Simulation summary

Compound	Case	Method	Remark	Result
(3-aminopropyl)triethoxysilane adsorbed on bare α-MoO3(010)	coverage 0.77 per nm², intact	r²SCAN+rVV10	-	shortest bond from adsorbate N to surface Mo 2.26 Å; shortest hydrogen bond (N-H···O, from the adsorbate's H to the acceptor) 2.14 Å; largest change in C-N bond length on adsorption 0.025 Å; largest change in C-H bond length on adsorption -0.011 Å
SiMe2(NMe2)2 adsorbed on bare β-Mo2N(001)	coverage 0.69 per nm², intact	vdW-DF2	the surface is metastable, as it has a lower form	shortest bond from adsorbate N to surface Mo 2.54 Å
NH2N adsorbed on Mo(321)	-	rev-vdW-DF2	-	shortest bond from adsorbate N to surface Mo 2.06 Å; N-N bond length within the adsorbate 1.42 Å; N-H bond length within the adsorbate 1.03 Å
Mo(CH3C(CH2)(CH3)N)((CH3)3CN) adsorbed on Si-terminated Mo3Si(110)	-	rev-vdW-DF2	-	shortest bond from adsorbate N to surface Mo 2.18 Å; C-H bond length within the adsorbate 1.15 Å; longest C-C bond length within the adsorbate 1.56 Å; longest Mo-N bond length within the adsorbate 2.15 Å; longest C-N bond length within the adsorbate 1.51 Å